DFT results

CuFe2GeC2O4F12 (P-1) | r²SCAN+rVV10 | elastic shear modulus: 14 GPa | E-modulus: 34 GPa